GdTiO3 [Pnma] | r²SCAN+U | mean Bader charge (Gd) 2.13 e | mean Bader charge (Ti) 2.04 e | mean Bader charge (O) -1.39 e